{"formula": "CMo₂N₂Nb", "sg": "No. 6", "case": "-3.6% (001) biaxial strain, out-of-plane dimension fixed", "xc": "PBEsol", "density of states within about 0.2 eV of the Fermi energy [states/eV per atom]": 0.376, "strain energy [meV atom⁻¹]": 69.56, "average of the two in-plane principal stresses (tension taken as positive) [GPa]": -30.11}
{"formula": "ordered Sr₀.₅Ca₀.₅ReBi₂", "sg": "No. 99", "xc": "PBE", "density of states within about 0.2 eV of the Fermi energy [states/eV per atom]": 0.747}
{"formula": "NTa", "sg": "No. 194", "case": "with the lattice vectors of HfN", "xc": "LDA", "density of states within about 0.2 eV of the Fermi energy [states/eV per atom]": 0.257}
{"formula": "IrSi₂V", "sg": "No. 26", "xc": "LDA+SOC", "remark": "doubtful: the average over energy may be far from the value at the Fermi level itself, and can even change the other way", "density of states within about 0.2 eV of the Fermi energy [states/eV per atom]": 0.527}
{"formula": "NiSi₂", "sg": "No. 225", "case": "(110)-plane biaxial strain: +3%", "xc": "PBEsol", "density of states within about 0.2 eV of the Fermi energy [states/eV per atom]": 0.319, "Fermi velocity averaged over the Fermi surface [10⁵ m/s]": 6.437, "average of the two in-plane principal stresses (tension taken as positive) [GPa]": 7.064}
{"formula": "ordered Si₀.₅Ge₀.₂₅Sn₀.₂₅", "sg": "No. 156", "case": "(11-20)-plane biaxial strain: +0.8%", "xc": "RPBE", "density of states within about 0.2 eV of the Fermi energy [states/eV per atom]": 0.194}
{"formula": "Fe₃Mn", "sg": "No. 25", "case": "(010)-plane biaxial strain: +1.6%", "xc": "r2SCAN", "density of states within about 0.2 eV of the Fermi energy [states/eV per atom]": 1.091, "Fermi velocity averaged over the Fermi surface [10⁵ m/s]": 3.041, "strain energy [meV atom⁻¹]": 10.18, "average of the two in-plane principal stresses (tension taken as positive) [GPa]": 9.977}
{"formula": "AlC₂Cr₄Sn", "sg": "No. 187", "case": "+2.4% (0001) biaxial strain, out-of-plane dimension fixed", "xc": "PBEsol", "density of states within about 0.2 eV of the Fermi energy [states/eV per atom]": 0.947, "DOS spin polarization near E_F [%]": 12.51, "max. atomic spin moment m_s [μB]": 0.724, "strain energy [meV atom⁻¹]": 15.54, "average of the two in-plane principal stresses (tension taken as positive) [GPa]": 7.721}